First-principles data

Q: What does r2SCAN meta-GGA give for an interface-adjacent O interstitial in the Al$_2$O$_3$/Al$_{0.25}$Ga$_{0.75}$N(0001) heterostructure (0.9 Å into the amorphous Al2O3 from interface 1, the Ga face, (0001), of Al0.25Ga0.75N against Al2O3, bonded to 3 Al at charge +1, bonded to 3 Al at charge -2) (remark: one site in one model; the defect moves or rebonds away from this site; its depth differs with its charge; the same calculation in HSE06 missed its lab check)?
A: The effective correlation energy U_eff at charge state 0 is 1.24 eV.

Task: estimate the TASK result for V_Al near the SiO$_2$/Al$_{0.25}$Ga$_{0.75}$N interface on the polar faces of Al$_{0.25}$Ga$_{0.75}$N (depth 3.9 Å in Al$_{0.25}$Ga$_{0.75}$N, interface 2 = N-polar (000$\bar{1}$) Al$_{0.25}$Ga$_{0.75}$N meeting SiO$_2$, 4 N nearest neighbours) (remark: one site in one model; the defect moves or rebonds away from this site; not converged with the cell's size; the same calculation in HSE06 missed its lab check).
Answer: effective correlation energy U_eff at charge state +3 1.27 eV

Q: What does TASK give for a carbon vacancy close to the interface between a SiO$_2$ overlayer and 4H-SiC(11$\bar{2}$0) (in 4H-SiC, 2.3 Å from interface 1, site coordinated by 4 Si) (remark: one site in one model; the carrier is trapped on other atoms nearby; involves a charge that breaks a bond of the interface's own; the same calculation in HSE06 missed its lab check)?
A: The effective correlation energy U_eff at charge state +1 is 1.30 eV, the effective correlation energy U_eff at charge state 0 is 1.18 eV and the effective correlation energy U_eff at charge state -1 is 0.77 eV.

Task: estimate the HISS result for substitutional S on the O site near the interface of amorphous Al$_2$O$_3$ on monolayer MoS$_2$ (site in the amorphous Al$_2$O$_3$ film, 3.6 Å off interface 1, CN = 3 (Al)) (remark: one site in one model; includes a wider rearrangement of the stack; not converged with the cell's size; the same calculation in HSE06 missed its lab check).
Answer: effective correlation energy U_eff at charge state +1 -0.68 eV

Q: What does HSE06 hybrid DFT give for an interface-adjacent H interstitial in the Al$_2$O$_3$/In$_{0.5}$Ga$_{0.5}$As(110) heterostructure (0.3 Å into the amorphous Al2O3 from interface 2, the lower (110) face of In0.5Ga0.5As against Al2O3, bonded to 1 As at charge +1, bonded to 1 As at charge -1) (remark: one site in one model; includes a wider rearrangement of the stack; this method missed its lab check)?
A: The effective correlation energy U_eff at charge state 0 is 0.32 eV.

Task: estimate the TASK result for indium interstitial close to the amorphous Al$_2$O$_3$/amorphous InGa$_3$Zn$_2$O$_8$ interface (2.8 Å into the amorphous InGa3Zn2O8 from interface 1, bonded to 6 O at charge +3, bonded to 1 Ga + 3 O at charge +1) (remark: one site in one model; includes a wider rearrangement of the stack; not converged with the cell's size; the same calculation in HSE06 missed its lab check).
Answer: effective correlation energy U_eff at charge state +2 -0.44 eV

Q: What does HISS give for O vacancy near the amorphous La$_2$O$_3$/amorphous SiO$_2$ interface (site in the amorphous La$_2$O$_3$ film, 3.1 Å off interface 1, CN = 4 (La)) (remark: one site in one model; a lower structure may be missing; the same calculation in HSE06 missed its lab check)?
A: The effective correlation energy U_eff at charge state +1 is 0.36 eV.

Q: What does HSE06 hybrid DFT give for the hydrogen interstitial (H_i) in the vicinity of the bixbyite In$_2$O$_3$(001)–amorphous Al$_2$O$_3$ interface (1.2 Å inside a-Al$_2$O$_3$ from interface 1, coordinated by 1 O (q = +1) or 2 In (q = -1)) (remark: one site in one model; its depth differs with its charge; this method missed its lab check)?
A: The effective correlation energy U_eff at charge state 0 is -4.05 eV.